Calculated properties

At the LAK on r2SCAN geometries level, an O atom (bonded to 2 In and 2 Ga; 2.51 Å from the defect) at an O vacancy (charge +2; the missing O was bonded to 1 In and 2 Ga; nearest metals Ga at 2.1 Å, Ga at 2.2 Å, In at 2.9 Å, In at 3.3 Å and Ga at 3.4 Å) in amorphous In-Ga mixed oxide with a molar In-to-Ga ratio of 1:2 (remark: such values missed their lab check; a learned potential made the glass) shows an oxygen-17 quadrupolar coupling C_Q of 1.59 MHz.
According to LAK on r2SCAN geometries, an O atom (bonded to 2 In, 1 Ga and 1 Zn; 2.77 Å from the defect) at an O vacancy (charge 0; the missing O was bonded to 2 In, 1 Ga and 1 Zn; nearest metals In at 1.9 Å, Ga at 2.2 Å, Zn at 2.4 Å, In at 2.8 Å and Ga at 3.5 Å) in amorphous In-Ga-Zn-O (In:Ga:Zn = 2:3:1) (remark: such values missed their lab check; a learned potential made the glass) has an oxygen-17 quadrupolar coupling C_Q of 3.00 MHz.
According to LAK on r2SCAN geometries, an O atom (neighbours In at 2.09 Å (which has 4 O), In at 2.12 Å (5 O), Zn at 2.17 Å (4 O), In at 2.18 Å (5 O); 2.32 Å from the defect) at an O vacancy (charge +2; the missing O was bonded to 2 In, 1 Ga and 1 Zn; nearest metals Ga at 2.1 Å, Zn at 2.4 Å, In at 2.4 Å, In at 2.7 Å and Ga at 3.0 Å) in amorphous In-Ga-Zn-O (In:Ga:Zn = 2:1:2) (remark: such values missed their lab check; a learned potential made the glass; includes a lasting rearrangement of the glass) has an oxygen-17 quadrupolar coupling C_Q of 1.27 MHz and a ηQ of 0.78.
At the HSE06 on r2SCAN geometries level, an O atom (bonded to 3 Ga; 3.81 Å from the defect) at an O vacancy (charge +2; the missing O was bonded to 2 Ga; nearest metals Ga at 2.5 Å, Ga at 2.9 Å, Ga at 3.2 Å, Ga at 3.4 Å and Ga at 3.6 Å) in Ga2O3 in the amorphous phase (remark: such values missed their lab check; a learned potential made the glass; includes a lasting rearrangement of the glass) shows an oxygen-17 quadrupolar coupling C_Q of 6.35 MHz.